Simulation summary

MoN₂Zr₂ (P4/nmm, no. 129); phonons alone in PBEsol, at 300 K; electron mean free path at room temperature 15.0 nm
CSi (Pbam, no. 55); DD-RSH-CAM; computed DD-RSH-CAM minimum direct gap minus fundamental gap 0.37 eV
CsCaWReO8 (P3m1); r2SCAN meta-GGA; K_0 21 GPa
Cl₄CsGa₂LiS₂(010) surface (C2/c, no. 15); r2SCAN meta-GGA; surface energy σ 0.06 J/m^2
ReS₄V (Pnma, no. 62); r2SCAN+rVV10; shear modulus μ 32 GPa; E-modulus 79 GPa
O₄RhV (I4₁md, no. 109); r2SCAN+U; computed smallest direct gap 0.42 eV
Al₉Cu₅S₂₀Ti (C2/m, no. 12); r2SCAN, from the optical spectrum; Drude plasma frequency 2.10 eV
CaVO3 (P-1); r2SCAN+U; K_0 136 GPa
B₄MgN₂Sc₂Ti (R-3m, no. 166); r2SCAN meta-GGA; net magnetization 0.00 Bohr magnetons per atom
CaLa₂S₂Si₂ (R-3m, no. 166); phonons alone in r2SCAN, at 300 K; electronic mean free path ℓ at room temperature from r²SCAN, with any spin–orbit coupling correction included 8.9 nm; r2SCAN electron-phonon resistivity at room temperature, SOC-corrected where applicable 36.82 μΩ·cm
TiCoB (Pnma); r2SCAN meta-GGA; formation energy -0.62 eV/atom
Be₇N₆Si (Pmm2, no. 25), temperature: 300; HSE06 hybrid DFT; maximum directional lattice thermal conductivity κ_lat at room temperature (BTE with HSE06 force constants) 60.15 W/mK; mean phonon thermal conductivity κ_ph at room temperature for isotopically pure material (Boltzmann transport, HSE06) 43.81 W/mK; 4-phonon scattering normalised by total scattering for heat-transporting modes at room temperature (phonon Boltzmann equation, HSE06 hybrid DFT) 4.0 %; phonon mean free path at 50% cumulative lattice thermal conductivity at room temperature (BTE, HSE06) 57.9 nm; lattice thermal conductivity along the a axis at room temperature from the Boltzmann transport equation with HSE06 60.15 W/mK; κ_L along b at room temperature (BTE, HSE06) 40.03 W/mK